AgPtO2 (P2/m), (10-1) surface
functional: DFT (r2SCAN)
remark: may be polar
surface formation energy: 0.77 J/m²